First-principles data

One impact of a neutral 25 eV He atom on Si(100)-(2×1) with Cl-saturated dimers (1 Cl on each dimer Si) (perpendicular incidence, target point 0.1 Å from the highest Si, line 0.75 Å from Cl lying 1.9 Å above the top and 0.10 Å from Si lying at the top, substrate at 0 K, depth zero at the host's highest atom and negative above it) was studied in r2SCAN molecular dynamics (remark: one trajectory, not a mean), where its projectile d$_{NN}$ (t = 61.6 fs) equals 3.02 Å.

One impact of a neutral 5 eV Cl atom on bare (0001) surface of β-Si$_3$N$_4$ in a reconstructed form (incidence ⊥ surface, N 1.78 Å off the incident axis at depth 0.8 Å, Si 0.46 Å off it at depth 1.9 Å, slab T = 0 K, depth from the top host atom (+ below, − above)) was studied in r2SCAN molecular dynamics (remark: one trajectory, not a mean), where its projectile d$_{NN}$ (t = 80.2 fs) equals 2.25 Å, its projectile d$_{NN}$ (t = 97.5 fs) equals 2.22 Å, its projectile d$_{NN}$ (t = 115 fs) equals 2.13 Å, its projectile d$_{NN}$ (t = 136.6 fs) equals 2.14 Å, its projectile d$_{NN}$ (t = 189.9 fs) equals 2.16 Å and its projectile d$_{NN}$ (t = 232 fs) equals 2.24 Å.